Q: What does DFT-r2SCAN give for a neutral C interstitial defect (Cᵢ) in Nb₂VSi₂ (space group P4/mbm) (30-atom simulation cell, with respect to the elemental phases)?
A: The energy of formation is 0.05 eV.